According to r²SCAN, InO$_{2}$Tl [P6$_{3}$/mmc] has a cell volume per atom of 15.4 A^3/atom. At the HSE level, Sb$_{2}$SnTe$_{4}$ [R-3m] shows a computed bandgap of 0.27 eV. At the r²SCAN level, Rh$_{4}$Ru$_{3}$Sc$_{8}$ [Pm-3m] shows a net spin moment of 0.00 Bohr magnetons per atom. According to G0W0 with the Wannier-Mott model (from r²SCAN), InLiSe$_{4}$Zn$_{2}$ [Pc] (remark: with the Wannier-Mott model standing in for that equation) has a computed G0W0+BSE optical gap of 2.69 eV. At the HSE level, BaO$_{7}$W$_{2}$ [P-6m2] shows an E$_{f}$ of -2.40 eV atom⁻¹. At the r²SCAN level, Pt$_{3}$Y$_{2}$Zn [R-3m] shows a net spin moment of 0.00 Bohr magnetons per atom. At the r²SCAN+rVV10 level, BHO$_{2}$ [P2$_{1}$] shows a mass per unit volume of 2.90 g/cc, an energy relative to competing phases of 132 meV atom⁻¹ and an E$_{coh}$ of 5.49 eV atom⁻¹. Experiment gives BHO2 (I, cubic, P-43n) a density of 2.486 g/cm³. According to HSE, Cu$_{3}$F$_{12}$K$_{3}$Mn [C2/c] has an E$_{f}$ of -2.40 eV atom⁻¹. At the r²SCAN level, GaInRu [Fdd2] shows a cell volume per atom of 16.3 A^3/atom. According to r²SCAN, Au$_{2}$GdPt$_{2}$ [Cmmm] has a maximum local moment m$_{max}$ of 7.00 Bohr magnetons, a magnetisation μ$_{0M}$ of 0.00 T, an absolute spin polarisation at the Fermi level of 0.0 % and a lowest energy among non-FM spin configurations, referenced to FM of -2 meV per magnetic atom. According to r²SCAN+rVV10, chalcopyrite ZnSnP2 [I-42d] has a net spin moment of 0.00 Bohr magnetons per atom. At the r²SCAN level, B$_{5}$W [P-6m2] shows a cell volume per atom of 8.2 A^3/atom.